Within DFT-r2SCAN, Ta63BiN64 (Fm-3m, No. 225) is found to have a calculated bandgap energy of 0.00 eV.
Within G0W0 with spin-orbit coupling, Mg3ZnSe4 (P-43m) is found to have a calculated bandgap energy of 3.88 eV.